First-principles data

Within r2SCAN on r2SCAN+rVV10 geometries, reacted AlMe3 (split into C2H6Al (on O) and CH3 (on Si)) on OH-terminated amorphous SiO2 (4.1 OH nm⁻²) (adsorbate coverage of 0.69 per nm²) (remark: one small patch, and a learned potential made the glass; the surface is metastable, as it has a lower form; other products may be lower) is found to have an E_vac(with adsorbate) − E_vac(without adsorbate) of -0.27 eV.

a rutile cell of 8 TiO2 formula units with 2 Ti replaced with Lu and 1 O atom removed (lowest-energy ordering found, stress-free Imm2 structure) was studied in DD-PBE0 on r2SCAN+rVV10 geometries (remark: not checked against measurements; 4f levels left out), where its calculated band gap E_g equals 4.15 eV.

the gas-phase dissociative ionization e⁻ + SiH2(OiPr) → SiH2⁺ + OiPr + 2 e⁻ was studied in PBE0-D3(BJ)//ωB97X-D3(BJ) (remark: not checked against measurements), where its 0 K thermochemical limit for the reaction equals 12.74 eV.

Within ωB97X-D3(BJ), gaseous SnMe (name: methyltin) is found to have a Sn-C internuclear distance of 2.180 angstrom.

Within PBE0-D3(BJ), the gas-phase reaction SiMe(NMe2)3 + HF → SiMeF(NMe2)2 + HNMe2 (remark: not checked against measurements; the barrier from the reactants' complex may be much higher) is found to have a one-step barrier height in enthalpy at 298 K with respect to the free reactants of 19.0 kJ/mol and an activation entropy at 298 K and 1 bar for a single step, relative to separated reactants of -163 J/(mol K).

Within r2SCAN ΔSCF on r2SCAN+rVV10 geometries, a C atom (in C2F3O2; bonded to 3 F and C) of reacted CF3COOH (split into C2F3O2 (on Ir) and H (on O)) on Ir(111), with a quarter layer of O in fcc hollows (2×2) (coverage 0.98 per nm²) (remark: its lab check passed, but had no case like this; other products may be lower) is found to have a C 1s core-level binding energy (CLBE, Fermi-level reference, aligned to one measured peak) of 291.82 eV.

a freestanding (011)-oriented monoclinic ZrO2 (P21/c) thin film with a thickness of 8 cation layers (after replacement of 3 O with 3 NH per 38 Å² on each of the two surfaces) was studied in r2SCAN on r2SCAN+rVV10 geometries (remark: not checked against measurements; sensitive to the arrangement of H), where its absolute difference in E_vac between the top and bottom surfaces equals 0.00 eV.

Within RPBE ΔSCF on r2SCAN+rVV10 geometries, an F atom (bonded to Ta; F-Ta 1.84 Å; one of 3 alike) of gaseous tantalum pentafluoride (TaF5) (isolated molecule) (remark: its lab check passed, but lacked some of these elements) is found to have a F 1s binding energy (referenced to the vacuum level, calibrated to one measured line) of 693.23 eV and an E_B(F 1s) − E_B(F 1s, F bonded to H in HF gas) of -1.08 eV.

HCl* on hexagonal La2O3(0001) hydroxylated to 10.0 OH per nm² (coverage 0.83 per nm², reacted: split into Cl (on La) and H (on O), 1 Cl-H bond opened) was studied in rev-vdW-DF2//r2SCAN+rVV10 (remark: not checked against measurements; one of several forms of this termination; the surface is metastable, as it has a lower form; other products may be lower), where its reaction energy for chemisorption from the gas, with reaction at the surface (negative = exothermic) equals -2.03 eV.

Within scalar-relativistic Hartree-Fock, an isolated O⁰–Ga⁰ atom pair (lowest-energy electronic solution found, head-on encounter, energy as E_CM) (remark: not checked against measurements) is found to have a distance of closest approach at 1 eV of 1.406 angstrom, a distance of closest approach at 3 eV of 1.333 angstrom, a distance of closest approach at 10 eV of 1.198 angstrom, a distance of closest approach at 30 eV of 1.027 angstrom, a distance of closest approach at 100 eV of 0.796 angstrom and a distance of closest approach at 300 eV of 0.580 angstrom.

Within r2SCAN+rVV10, the reaction Si-N + H2 → Si-H + H-N of one molecule with one Si-N bond in hydrogenated a-SiCN containing 39 atom % H (Si36N22C28H54 supercell) (at the bond with the lowest TS energy found) (remark: barely checked against measurements; the glass is a bond-switching model; probably about 0.2 eV too low, to judge by coupled cluster on molecules; the attacked bond doesn't fully break) is found to have an activation energy E_a from the lowest-energy pre-reaction state at the bond of 1.68 eV.

the gas-phase reaction Al(tBu)3 → Al(tBu)2 + tBu was studied in CCSD(T)//PBE0-D3(BJ) (remark: not checked against measurements), where its BDE at 298 K equals 281.2 kJ/mol.

Within DFT-r2SCAN, a Ga atom (bonded to 5 O; 2.85 Å from the defect) at interstitial H (charge -1; as H on metal; nearest metals Zn at 1.6 Å, Zn at 1.7 Å, In at 2.6 Å, Ga at 2.9 Å and Zn at 3.2 Å) in amorphous indium gallium zinc oxide with an atomic ratio of In:Ga:Zn = 2:1:1 (remark: such values missed their lab check; a learned potential made the glass; usually not the lowest form at this charge; includes a lasting rearrangement of the glass) is found to have a ⁷¹Ga quadrupolar coupling constant C_Q of 23.4 MHz and an electric-field-gradient (EFG) asymmetry η of 0.20.

An O atom (bonded to 2 In and 1 Zn; 1.62 Å from the defect) at interstitial H (charge -1; as a hydroxyl; nearest metals Ga at 2.3 Å, In at 2.5 Å, In at 2.7 Å, In at 2.9 Å and Zn at 3.2 Å) in amorphous indium gallium zinc oxide with an atomic ratio of In:Ga:Zn = 2:2:1 was studied in LAK on r2SCAN geometries (remark: such values missed their lab check; a learned potential made the glass; metals trap two of the electrons, and in HSE06 such forms are almost never as stable as charge +1), where its ¹⁷O NMR quadrupolar coupling parameter C_Q equals 4.00 MHz.

the reaction cyclo[C(CH2CH3)(SiH2)CHCHCHCH]* → (EtCp)* + SiH2* on Ni/Si-terminated NiSi(010) (axes b < a < c) was studied in harmonic transition-state theory on RPBE//rev-vdW-DF2, where its 200 °C forward rate constant, log10(k/s⁻¹) equals 6.3, its 300 °C forward rate constant, log10(k/s⁻¹) equals 7.5, its 400 °C forward rate constant, log10(k/s⁻¹) equals 8.4 and its log10(k_rev/s⁻¹) at 300 °C, per site at unit coverages equals 2.6.

an antiparallel stack of one upper CdBr2 layer and one lower InSe layer with the AbbA AcB stacking pattern (stacking listed bottom to top, anions in uppercase, layers strained to a common in-plane lattice constant) was studied in optB86b-vdW (remark: not checked against measurements; sensitive to the choice of valence shells), where its ΔE vs. AbbA BaC stacking equals 74.58 meV per unit cell and its interlayer spacing d (between the facing atomic planes) equals 3.796 angstrom.

Within PBE0-D3(BJ), the gas-phase reaction GeH3(NiPr2) → GeH2 + HNiPr2 (remark: not checked against measurements) is found to have a ΔH_rxn at 298 K of 140.9 kJ/mol and a ΔS of reaction at T = 298 K and p = 1 bar of 164 J/(mol K).

an isolated He⁰–Ni⁰ atom pair (lowest-lying state found, rV(r)/(Z_1Z_2) in atomic units) was studied in scalar-relativistic r2SCAN (remark: not checked against measurements), where its screening function φ(2 Å) equals 0.000603, its screening function φ(2.2 Å) equals 0.000465, its screening function φ(2.4 Å) equals 0.000345, its screening function φ(2.6 Å) equals 0.000244 and its screening function φ(2.8 Å) equals 0.000166.

The reaction Si-C + H2O → Si-OH + H-C of one molecule with one Si-C bond in Si28B24N54C8H10 model of amorphous SiBCN with 8 at.% hydrogen (for one representative 1.81 Å Si–C bond, attacked Si coordinated by 2 N and 2 C, leaving C by 2 B and 2 Si, at 81°, 104° and 132° to the breaking bond) was studied in PBE0-D3(BJ) on r2SCAN+rVV10 geometries (remark: the same calculation in r2SCAN+rVV10 missed its lab check on reaction energies; the glass is a bond-switching model; other bonds change too; this glass's gap and easiest reactions may be those of defects; the attacked bond doesn't fully break), where its energy of reaction from the separated gas molecule and glass, negative when energetically favored equals 2.08 eV.

Within HISS + transition-state theory with a kT/h prefactor, an O vacancy in the near-interface region of SiO2 on strained Si0.75Ge0.25(001) (matched to Si) (0.9 Å into the Si0.75Ge0.25 from interface 1, total charge 0, reaction: Si-Si + H2 → Si-H + H-Si) (remark: one path at one site in one model; not checked against measurements) is found to have a zero-point-corrected log10 of the reverse reaction rate in s⁻¹ at 125 °C of -15.6 and a zero-point-corrected log10 of the reverse reaction rate in s⁻¹ at 400 °C of -3.7.

Within DFT-r2SCAN, an In atom (bonded to 4 O and 1 H; to 5 O without the defect; 1.74 Å from the defect) at an O vacancy holding one H (charge +1; as H on metal; the missing O was bonded to 1 In, 1 Ga and 1 Zn; nearest metals In at 1.7 Å, Ga at 2.1 Å, Zn at 2.2 Å, Zn at 2.8 Å and Ga at 3.0 Å) in a-InGaZnO4 (cooling rate 3 K/ps) (remark: such values missed their lab check, which had only other elements; a learned potential made the glass) is found to have a ¹¹⁵In quadrupolar coupling constant C_Q of 351 MHz and an electric-field-gradient (EFG) asymmetry η of 0.24.

A C atom (in C4H9S; bonded to 2 H and 2 C; the lower in binding energy of 2 such) of reacted BuSH (split into C4H9S (on Mo) and H (on Mo)) on bare Mo(110) (coverage 0.89 per nm²) was studied in RPBE ΔSCF on r2SCAN+rVV10 geometries (remark: its lab check passed, but had no case like this; other products may be lower), where its C 1s core-level binding energy (CLBE, Fermi-level reference, aligned to one measured peak) equals 284.88 eV.

Within B2GP-PLYP-D3(BJ)//ωB97X-D3(BJ), gaseous InH (name: indium monohydride) (remark: not checked against measurements) is found to have a vertical IE of 7.96 eV, an adiabatic ionisation potential (AIP) of 7.95 eV, a vertical electron affinity (VEA) of 0.23 eV, an adiabatic electron affinity of 0.24 eV and a vertical photodetachment energy of the anion of 0.24 eV.

Fe_Al in sapphire (Al2O3) (net magnetization 3 μB (q = +2), 2 μB (q = +1)) was studied in r2SCAN + one-dimensional multiphonon theory with HSE06 coupling (remark: such values missed their lab check badly, and real capture can be far faster), where its direct non-radiative multiphonon capture cross-section for holes at room temperature, defect initially in charge state +1 equals 5e-20 cm².

Within PBEsol (partly with r2SCAN force constants) + T-matrix and Boltzmann transport, W_Si in 4H-SiC (4H polytype, quasi-cubic Si site, charge q = 0, spin moment 2 μ_B, isotropic average) (remark: the same calculation in r2SCAN missed its lab check; leaves out scattering by the defect's spin or reorientation; rough, as it's largely extrapolated to long waves; from a small supercell, whose images affect the defect strongly) is found to have a κ_lat(300 K) at a defect concentration of 1×10²¹ cm⁻³ of 34.5 W/m-K.

the Σ39 (111) twist grain boundary in diamond-cubic Si was studied in DFT-r2SCAN (remark: from thin grains and few k-points, so it can be tenths of an eV off), where its highest occupied state energy referenced to the bulk valence-band maximum equals -0.11 eV and its lowest unoccupied level minus the bulk CBM equals 0.11 eV.

the aqueous half-reaction [RuO3(OH)(H2O)] + e⁻ ⇌ [RuO3(OH)(H2O)]⁻ was studied in r2SCAN-D4/SMD//B3LYP-D4 with no outer waters and a literature proton hydration energy (remark: the same calculation in ωB97M-V/SMD missed its lab check; the method's mean absolute error on like measurements is 0.26 V), where its standard reduction potential vs. SHE equals 0.89 V.

RuCp2 adsorbed on a free monolayer of h-BN (adsorbed without dissociation, 0.74/nm²) was studied in ωB97M-V//r2SCAN+rVV10 (remark: not checked against measurements), where its binding energy to the surface (negative if bound) equals -0.54 eV.

gaseous [Sr(Me-amd)2]2 (Me-amd: N,N'-dimethylacetamidinato) was studied in PBE0-D3(BJ), where its molecular dipole moment equals 0.07 D, its highest occupied molecular orbital (HOMO) energy equals -4.94 eV, its calculated HOMO–LUMO gap equals 4.44 eV, its ZPVE equals 1370.0 kJ/mol, its standard absolute molar entropy, 298 K equals 974 J/(mol K) and its harmonic ν̃ of the most intense IR band equals 1590 cm^-1.

V_O with added N near the a-Al2O3/a-InGaZn4O7 interface (depth in a-Al2O3 = 5.2 Å, relative to interface 1) was studied in DFT-HSE06 (remark: one site in one model; this method missed its lab check), where its Fermi contact coupling of 14N at the atom carrying the most spin, charge state 0 equals 24.3 MHz.

[MoO2(C2H4NO2)(OH)(H2O)] in aqueous solution (octahedral, singlet, ligand bound by 1 amine N and 1 carboxyl O; ligand, in any protonation state: glycinate) was studied in ωB97M-V/SMD//B3LYP-D4 with 12 explicit outer waters, where its total intrinsic atomic orbital (IAO) charge on the outer waters equals 0.00 e.

The initial uptake of RuO4 after the inhibitor (dimethylamino)dimethyl(octyl)silane (100 Pa; a full layer wherever it stays) on bare Cu(111) versus methylated amorphous SiO2 (a model of SiOCH), with 2.8 Si-CH3 and 1.4 OH per nm² (precursor at 10 Pa) was studied in transition-state theory on optB88-vdW//r2SCAN+rVV10 (no better than guessing on published processes) (remark: r2SCAN+rVV10 missed its lab check on sticking probabilities; first steps on ideal surfaces, not a film's selectivity; one patch of a glass that a learned potential made; the limits are for a further step that takes 1 s or no time; the slab may have a lower form; this approach missed its lab check on selectivity; uptake on Cu(111) may be too high; uptake on SiOCH may be too low), where its lower limit of log_10[R_uptake(Cu(111))/R_uptake(SiOCH)] at 250 °C equals 7.4, its lower limit of log_10[R_uptake(Cu(111))/R_uptake(SiOCH)] at 350 °C equals 6.7, its upper estimate of log10 of the uptake rate on Cu(111) relative to SiOCH at 250 °C equals 10.4 and its upper estimate of log10 of the uptake rate on Cu(111) relative to SiOCH at 350 °C equals 11.4.